Within r2SCAN, from the elastic constants, Zn₂CaN₂ [P3̄m1] is found to have a longitudinal sound speed of a polycrystal of 6.88 km/s, a shear sound speed of a polycrystal of 4.09 km/s and a Debye temperature from the elastic constants of 583 K.